DFT results

amorphous InGaZnO4, O atom (neighbours Ga at 1.85 Å (which has 4 O), Ga at 1.89 Å (4 O), Zn at 1.93 Å (4 O); 3.27 Å from the defect) at an O vacancy (charge +2; the missing O was bonded to 2 In and 1 Zn; nearest metals In at 2.2 Å, Ga at 2.4 Å, Zn at 2.7 Å, Ga at 3.0 Å and In at 3.0 Å)
functional: r2SCAN ΔSCF
remark: not checked against measurements; a learned potential made the glass; without the cell's charged background, about 0.2 eV higher per unit of positive charge
oxygen 1s core-level binding energy minus its mean value in the film without defects: 0.15 eV

amorphous In2O3, O atom (neighbours In at 2.11 Å (which has 5 O), In at 2.15 Å (5 O), In at 2.27 Å (6 O), In at 2.36 Å (6 O)), defect-free, quenched sample 1
functional: HSE06 ΔSCF on r2SCAN geometries
remark: not checked against measurements; a learned potential made the glass
oxygen 1s core-level binding energy minus its mean value in the film without defects: 0.09 eV

Pt(111) (clean surface), O atom (in C5MoO5; bonded to C; O-C 1.16 Å; one of 3 alike) of the adsorbed product of the step Mo(CO)6 → Mo(CO)5* + CO*, surface concentration Γ = 0.94 nm⁻²
functional: PBEsol ΔSCF on r2SCAN+rVV10 geometries
remark: not checked against measurements; the program warned about the relaxation's electronic state; the product may have lower forms
shift in oxygen 1s binding energy, referred to the vacuum level by adding the adsorbate-free surface's work function, from that of oxygen bonded to carbon in molybdenum hexacarbonyl vapor: -2.91 eV

monoclinic HfO2(001) film on an amorphous SiO2 substrate, O atom (bonded to 4 Hf at 2.12 to 2.63 Å; 2.6 Å from the defect's centre; 2.6 Å into the monoclinic HfO2 from the interface) at an O vacancy (charge -1; spin moment 1 μB; 1.5 Å into the monoclinic HfO2 from the interface) in a stack
functional: HSE06 ΔSCF
remark: atoms' shifts narrowly missed their lab check; one small model of the interface; the mean of any spin-split line
ΔBE (O 1s, same atom, with defect minus without): -0.33 eV